amorphous InGaZnO4, In atom (bonded to 5 O; to 4 O without the defect; 3.04 Å from the defect) at an O vacancy holding one H (charge +1; as H on metal; the missing O was bonded to 2 In and 1 Ga; nearest metals Ga at 1.8 Å, In at 2.2 Å, In at 3.0 Å, Ga at 3.7 Å and Ga at 3.7 Å) / r2SCAN (remark: not checked against measurements; a learned potential made the glass; without the cell's charged background, about 0.2 eV higher per unit of positive charge; with the core hole its sign may differ) / initial-state chemical shift of the In 1s binding energy from its mean in the defect-free film 0.01 eV / In 1s BE shift (initial state only, same atom, defective minus pristine) 0.15 eV